Computed values

At the PET-OMat-S (machine-learned potential) level, a neutral tantalum-on-vanadium antisite in TaNbVN3 (P3m1) (vs. pure elements, 24 atoms/cell) shows a defect formation enthalpy ΔH_f of -0.26 eV.
According to DFT-PBEsol, SnSi5(11-20) (P3m1) (H-terminated 7.9 Å slab) has a VBM depth below vacuum of 4.67 eV.
At the DFT-PBEsol level, ordered In0.25Ga0.25Al0.5Sb(010) (Cm) (film 8.8 angstroms in thickness) shows a VBM depth below vacuum of 4.74 eV.
At the DFT-PBEsol level, Cu2Sb-type MnAlGe(100) (film 9.6 angstroms in thickness) shows a work function of 4.64 eV.
At the rev-vdW-DF2 level, a neutral tellurium-site vacancy (next to 3 Sb) in ScGe2SbTe5 (P3m1) (vs. pure elements, 36 atoms/cell) (remark: doubtful) shows a defect formation enthalpy ΔH_f of 1.70 eV.
At the PBE+D3 level, ordered Mg0.5Cd0.5SeO4 (C2/m) shows a calculated electronic band gap of 2.26 eV.
According to MACE-MPA-0 (machine-learned potential), GeSnSi4N8 (Pm) has a mean atomic volume of 11.8 Å3/atom.
According to revPBE+D3(BJ), In2GaSbAs2(11-20) (P3m1) (film 6.6 angstroms in thickness) has a VBM depth below vacuum of 4.72 eV.
At the DFT-PBEsol level, a hafnium-on-indium substitution (site 2 of 3) in ordered In0.6Ga0.2Al0.2Sb (R3m) (1 out of 12) (remark: doubtful) shows a substitutional energy of 1.11 eV.
At the DFT-PBE level, a (001) film of Mg2ZnO3 (about 9 Å thick ({110} on the underlying cubic axes), with Cu for the outermost Mg) shows a density of electronic states g(E) within roughly 0.2 eV on either side of the Fermi level of 0.749 states/eV per atom.
According to rev-vdW-DF2, a neutral H interstitial in MoSi2-type Hf2Cu (I4/mmm) (under -0.8% of biaxial strain in the (001) plane, 27-atom cell, Cu-rich) (remark: doubtful: it includes the strain energy of another functional's geometry) has a defect formation enthalpy ΔH_f of -0.30 eV.
According to DFT-r2SCAN, the (001) surface of LaNiSi2 (Cmcm) (6.1 Å film) has a density of electronic states g(E) within roughly 0.2 eV on either side of the Fermi level of 0.677 states/eV per atom.
According to PET-MAD-S 1.6 (machine-learned potential), TlBiCl4(010) (Cmmm) (film 15.2 angstroms in thickness) has a surface energy γ of 0.04 J/m2.
According to HSE03, SrSnN2(100) (P4/nmm) (film 8.0 angstroms in thickness) has a calculated electronic band gap of 0.91 eV.
According to DFT-PBE, D03 TaW3(110) (film 4.5 angstroms in thickness) has a work function of 4.52 eV.
At the DFT (LDA) level, anti-CdI2-type Ti2O(10-10) (P-3m1) (film 10.3 angstroms in thickness) shows a work function of 3.42 eV.
According to DFT-r2SCAN, Ti4CN3(11-20) (R-3m) (film 4.5 angstroms in thickness) has a density of electronic states g(E) within roughly 0.2 eV on either side of the Fermi level of 0.396 states/eV per atom.
According to DFT-PBEsol, a neutral nitrogen-site vacancy in TiTaCN (R3m) (vs. pure elements, 28 atoms/cell) has a defect formation enthalpy ΔH_f of 2.18 eV.
At the DFT-PBE level, anatase TiO2(100) (film 3.8 angstroms in thickness) shows a ⟨d_NN⟩ of 1.845 Å, a geometric slab thickness excluding atomic radii of 2.194 Å and a minimum distance between any two atoms of 1.787 Å.
According to DFT-PBE, a two-dimensional crystal of WSSe (P-3m1) (4L) has an E_vac − E_CBM of 3.59 eV.
At the DFT (LDA) level, a two-dimensional crystal of ordered Sn0.5Ge0.5Se0.5Te0.5 (Pm) (2L) (remark: doubtful: the gap is so narrow that the bands may be crossed or inverted) shows a calculated smallest direct gap of 0.364 eV.
According to DFT-PBEsol, the (11-20) surface of WP (P-6m2) (11.3 Å film) has a density of electronic states g(E) within roughly 0.2 eV on either side of the Fermi level of 0.558 states/eV per atom.
At the HSE06@PBE level, CaGaGeH(11-20) (P3m1) (film 4.2 angstroms in thickness) shows a VBM depth below vacuum of 4.19 eV.
According to DFT (LDA), the (100) surface of Mg3ZnO4 (I4/mmm) (6.4 Å film) has an E_vac − E_CBM of 2.62 eV.